{"formula": "Mg2Ag5Cu", "sg": "Pbam", "case": "neutral Mg vacancy, 32-atom cell, from the pure elements", "xc": "HSE06 hybrid DFT", "remark": "doubtful: it includes the strain energy of another functional's geometry", "E_f [eV]": 1.3}
{"formula": "Gd3BiO7", "sg": "Cmcm", "case": "neutral gadolinium vacancy (8-fold site), 44 atoms per supercell, pure elements as reference", "xc": "r2SCAN meta-GGA", "remark": "doubtful: it includes the strain energy of another functional's geometry", "E_f [eV]": 13.8}
{"formula": "In3PAs2", "sg": "P21", "case": "neutral arsenic vacancy (site 1 of 2), 24 atoms per supercell, pure elements as reference", "xc": "HSE06 hybrid DFT", "remark": "doubtful: it includes the strain energy of another functional's geometry", "E_f [eV]": 2.9}
{"formula": "SnGe5", "sg": "Pmm2", "case": "neutral germanium-on-tin antisite, Sn-rich limit, 24-atom supercell", "xc": "DFT-LDA", "E_f [eV]": -0.2}
{"formula": "ZrNbSb", "sg": "Pnma", "case": "neutral zirconium vacancy, 24 atoms per supercell, pure elements as reference", "xc": "SOGGA11", "remark": "doubtful: it includes the strain energy of another functional's geometry", "E_f [eV]": 2.2}
{"formula": "TiMo3", "sg": "Cmmm", "case": "neutral molybdenum vacancy (next to 6 Mo and 2 Ti), Mo-rich limit, 36-atom supercell", "xc": "HSE06 hybrid DFT", "remark": "doubtful: it includes the strain energy of another functional's geometry", "E_f [eV]": 4.0}
{"formula": "Ag2Al", "sg": "P-62m", "case": "neutral aluminum vacancy (site 2 of 2), Al-rich limit, 27-atom supercell", "xc": "PET-OMAD-S (machine-learned potential)", "E_f [eV]": 0.8}
{"formula": "Ti4ZnN2", "sg": "Cmcm", "case": "neutral titanium-on-zinc antisite, 42 atoms per supercell, pure elements as reference", "xc": "HSE06 hybrid DFT", "remark": "doubtful: it includes the strain energy of another functional's geometry", "E_f [eV]": 2.1}
{"formula": "Ba2MgPd4Sb3", "sg": "P-4m2", "case": "neutral carbon interstitial, 30 atoms per supercell, pure elements as reference", "xc": "r2SCAN meta-GGA", "E_f [eV]": 3.0}
{"formula": "Zr2Nb5C3", "sg": "R-3m", "case": "neutral niobium vacancy (site 2 of 3), 40 atoms per supercell, pure elements as reference", "xc": "SG4", "remark": "doubtful: it includes the strain energy of another functional's geometry", "E_f [eV]": 3.6}
{"formula": "Ti4SnTe8", "sg": "R-3m", "case": "neutral N interstitial, 26-atom cell, from the pure elements", "xc": "HSE06 hybrid DFT", "remark": "doubtful: it includes the strain energy of another functional's geometry", "E_f [eV]": -1.1}
{"formula": "InGaAl5P7", "sg": "R3m", "case": "neutral aluminum-on-phosphorus antisite (site 5 of 7), 42 atoms per supercell, pure elements as reference", "xc": "DFT-LDA", "remark": "doubtful: it includes the strain energy of another functional's geometry", "E_f [eV]": 3.8}
{"formula": "BaPdGe2", "sg": "R-3m", "case": "neutral Pd vacancy, 52-atom cell, from the pure elements", "xc": "DFT (PBEsol)", "E_f [eV]": 2.0}
{"formula": "Co4NiCu", "sg": "P-6", "case": "neutral cobalt-on-nickel antisite, 36 atoms per supercell, pure elements as reference", "xc": "r2SCAN meta-GGA", "E_f [eV]": -0.1}
{"formula": "WMn2Ga", "sg": "Fm-3m", "case": "neutral manganese vacancy, 32 atoms per supercell, pure elements as reference", "xc": "r2SCAN meta-GGA", "remark": "doubtful", "E_f [eV]": 1.4}
{"formula": "MgZr3N", "sg": "Pmmm", "case": "neutral B interstitial, 30-atom cell, from the pure elements", "xc": "r2SCAN meta-GGA", "E_f [eV]": -0.6}